Sr3ZrTi2O9 in P4/mmm (+2.4% biaxial strain in the (001) plane) was studied in DFT (PBE), where its calculated smallest direct gap equals 2.092 eV.

Within revPBE, Bi2LaLi3 in P-3m1 (+2% biaxial strain in the (0001) plane, other dimensions held) is found to have a calculated smallest direct gap of 0.699 eV.

AlN2Sc in P3m1 was studied in PBEsol0, where its calculated smallest direct gap equals 5.289 eV.

Within DFT (PBEsol), perovskite LaO3Y is found to have a calculated smallest direct gap of 4.464 eV.